Calculated properties

crystal & symmetry & method & result \\
\hline
monoclinic K₃Sr₂US₆ & C2/m & r2SCAN+rVV10 & B/G 1.63; longitudinal acoustic velocity 4.40 km s⁻¹; transverse wave speed c$_{T}$ 2.56 km s⁻¹; average elastic wave velocity v$_{m}$ 2.84 km s⁻¹; Debye temperature 279 K; κ$_{ph}$,min 0.58 W m-1 K-1 \\
cubic Ni₅AuTe₈ & F-43m & r2SCAN & modulus of elasticity in shear 25.5 GPa; E-modulus 69.0 GPa; Poisson's ratio (μ) 0.36; D$_{calc}$ 7.84 g/cc; K 79.4 GPa; universal anisotropic index 0.07 \\
NaEuTiNbO$_{6}$F & Imma & r2SCAN & energy above hull (E$_{hull}$) 22 meV per atom; cohesive energy 6.08 eV/atom; D$_{calc}$ 5.28 g/cc \\
BaPdBi2 & Cmmm & r2SCAN+rVV10 & average volume per atom 31 A^3/atom \\
Zr$_{5}$AuBi$_{3}$ & P6$_{3}$/mcm & r2SCAN & Zr-4d N(E$_{F}$) per eV per Zr atom 0.57; Au-5d N(E$_{F}$) per eV per Au atom 0.098; Bi-6s N(E$_{F}$) per eV per Bi atom 0.011; Bi-6p N(E$_{F}$) per eV per Bi atom 0.071 \\
RbCoUN$_{3}$ & P2$_{1}$/m & r2SCAN & total magnetic moment per atom 0.0 μB per atom \\
C$_{18}$H$_{20}$N$_{2}$NiO$_{4}$ & P-1 & HSE06 & calculated band gap E$_{g}$ 3.2 eV \\
Sc$_{2}$NbRu$_{3}$ & Cmmm & r2SCAN & formation energy from the elements -0.6 eV/atom \\